compound	space group	system	method	remark	conduction band minimum below the vacuum level [eV]
Br1 Sb1 Sr2	-	(001)-oriented film, about 10 Å thick ({100} on the underlying cubic axes), with As for the outermost Sb	HISS	-	2.1
BaAs2P	C2/m	(001) surface, 9.0 Å film	r2SCAN	-	2.2
rhombohedral O3 Sc1 Y1	R-3	(10-11) slab, 9.1 Å film	PBEsol	-	1.4
monoclinic S1 Se1 Si1	P2_1/c	atomically thin sheet, 1 layer	vdW-DF-cx	-	3.3
monoclinic S3 Sn1 Sr2	C2/c	(001) slab, 15.9 Å film	PBEsol	-	1.8
monoclinic Cd3 Mg2 S1 Te4	Cm	(010) slab, 6.7 Å film	HSE06	-	3.3
orthorhombic Cd5 Se2 Te3	Imm2	(100) slab, 6.7 Å film	PBEsol	-	3.9
monoclinic Pt1 S1 Se1	Cm	atomically thin sheet, 1 layer	r2SCAN+D3(BJ)	doubtful	4.9
rhombohedral Hf1 N2 Zn1	R-3m	(11-20) slab, 5.0 Å film	r2SCAN	-	2.7
triclinic Al2 As1 In2 Sb3	P1	(010) slab, 11.0 Å film	r2SCAN	-	4.1
MgHg2Te3	Cc	(010) surface, 20.6 Å film	optB86b-vdW	-	4.6
orthorhombic N3 W1 Y1	Pmc2_1	(010) slab, 5.9 Å film	TASK	-	3.0